Task: estimate the DFT-PBEsol result for the band of the Si-O stretch of OH bonded to Si (the higher in wavenumber of 2 such; one mode per cell) at the reacting site after the step O-SiMe3* + SiH(NMe2)3 → O-SiH(NMe2)2* + SiMe3(NMe2) (earlier: SiMe3(NMe2) binds at O-H and loses NMe2 as HNMe2) on α-cristobalite SiO₂(101) with a single-silanol density of 4.9 nm⁻² (in-plane cell area of 1.6 nm²) (remark: not checked against measurements; the product may have lower forms; rough, from few k-points).
Answer: IR band intensity per simulation cell (sum over both field directions parallel to the surface) 92 km/mol